Calculated properties

When Mg on Zr's site next to Si on Zr's site in monoclinic ZrO2 (P21/c) (charge -1, spin 1/2, about C1 symmetry, nucleus: O with 2 Zr at 2.09 to 2.15 Å, with the most spin) is calculated with r²SCAN on HSE06 geometries (remark: this charge is never the stable one), the quadrupole coupling eQVzz/h of ¹⁷O is -13.3 MHz and the net spin on the atom (in its Voronoi cell) is 0.799 electrons.
When a vacancy of Al next to interstitial H in θ-Al2O3 (C2/m) (charge +1, spin 3/2, on the Al site with 4 O at a mean 1.77 Å, about Cs symmetry, nucleus: O with 3 Al at 1.75 to 1.85 Å, 2.65 Å from the atom with the most spin, mean of 2 alike) is calculated with r²SCAN on HSE06 geometries, the quadrupole coupling eQVzz/h of ¹⁷O is 3.39 MHz and the net spin on the atom (in its Voronoi cell) is 0.039 electrons.
We ran r²SCAN on HSE06 geometries on germanium on the lanthanum site paired with silicon on the lanthanum site in hexagonal lanthanum sesquioxide (P-3m1) (charge -1, spin 1/2, about C1 symmetry, nucleus: O with 3 La at 2.24 to 2.32 Å, 3.15 Å from the atom with the most spin) (remark: this charge is never the stable one) and found that its quadrupole coupling eQVzz/h of ¹⁷O is 1.09 MHz and its net spin on the atom (in its Voronoi cell) is 0.025 electrons.
When Si on Hf's site next to Ta on Hf's site in monoclinic HfO2 (P21/c) (charge 0, spin 1/2, about C1 symmetry, nucleus: O with 1 Ta at 2.04 Å and 2 Hf at 2.10 to 2.14 Å, 2.77 Å from the atom with the most spin) is calculated with r²SCAN on HSE06 geometries, the quadrupole coupling eQVzz/h of ¹⁷O is -1.60 MHz and the net spin on the atom (in its Voronoi cell) is 0.044 electrons.